First-principles data

Calculations on a (111)-oriented OSc3Zr surface (P4/mmm) (slab: large) with the study of adsorption in BEEF-vdW (on RPBE's structures) yield a Bayesian error estimate σ for the adsorption energy of hydrogen (BEEF-vdW) of 0.10 eV.

Calculations on the (301) surface of Pt8Al (I4/mmm) with the study of adsorption in BEEF-vdW (on RPBE's structures) yield a Bayesian error estimate σ for the adsorption energy of hydrogen (BEEF-vdW) of 0.08 eV, a Bayesian error estimate σ for the adsorption energy of sulfur (BEEF-vdW) of 0.24 eV and a Bayesian error estimate (BEEF-vdW) for the difference in hydrogen and sulfur adsorption energies of 0.25 eV.

With the study of adsorption in BEEF-vdW (on RPBE's structures), we obtain for the (100) surface of Y3NiRh (P21/m) a Bayesian error estimate σ for the adsorption energy of hydrogen (BEEF-vdW) of 0.13 eV, a BEEF-vdW ensemble standard deviation of the CO adsorption energy of 0.42 eV and a BEEF-vdW error estimate for the adsorption energy of H relative to that of CO of 0.35 eV.

With the study of adsorption in BEEF-vdW (on RPBE's structures), we obtain for a (121)-oriented NbNi4 surface (I4/m) (slab: large) a Bayesian error estimate σ for the adsorption energy of hydrogen (BEEF-vdW) of 0.07 eV, a Bayesian error estimate σ for the adsorption energy of sulfur (BEEF-vdW) of 0.20 eV and a Bayesian error estimate (BEEF-vdW) for the difference in hydrogen and sulfur adsorption energies of 0.16 eV.